Simulation summary

Se3Sn4Te in Cmmm was studied in DFT (r2SCAN), where its volume per atom equals 28.5 Å^3/atom.
In3Ga4P6As in R3m (+3% biaxial strain in the (0001) plane) was studied in hybrid DFT (HSE06), where its volume per atom equals 24.0 Å^3/atom.